| Compound | Case | Theory | Remark | C_Q(²H) [MHz] | EFG tensor asymmetry |
|---|---|---|---|---|---|
| amorphous In-Ga-Zn oxide (In:Ga:Zn = 4:1:1) | H atom (of a hydroxyl; nearest O at 1.015 and 1.57 Å; its O has Zn at 2.05 Å (which has 4 O), In at 2.16 Å (6 O), In at 2.16 Å (6 O)) at interstitial H (charge +1; as a hydroxyl; nearest metals Zn at 2.2 Å, Zn at 2.3 Å, In at 2.7 Å, In at 2.7 Å and In at 2.8 Å) | LAK on r2SCAN geometries | such values missed their lab check, which had only other elements; a learned potential made the glass; includes a lasting rearrangement of the glass | 0.157 | 0.06 |